{"compound": "K2TlBr3", "space_group": "Immm", "system": "(010) surface, 13.1 Å film", "method": "TASK", "remark": "doubtful", "calculated electronic band gap [eV]": 5.75}
{"compound": "orthorhombic Ta6WMo5", "space_group": "Immm", "method": "PBEsol", "calculated electronic band gap [eV]": 0.00}
{"compound": "orthorhombic perovskite YGaO3", "system": "(001) surface, 7.9-Å-thick slab", "method": "HSE06", "calculated electronic band gap [eV]": 4.33}
{"compound": "Fr2PoCl4Br2", "space_group": "I4/mmm", "method": "HSE06", "calculated electronic band gap [eV]": 3.87}